In2Cu9Ge (P4/mmm), +1% biaxial strain in the (110) plane / HISS+SOC / density of states within about 0.4 eV of the Fermi energy: 0.246 states/eV per atom / strain energy: 1.889 meV/atom / average in-plane stress (σ_xx + σ_yy)/2 (tensile > 0): 2.057 GPa
BeK4AsP (R3m) / DFT (PBEsol) / volume per atom: 32 Å³ per atom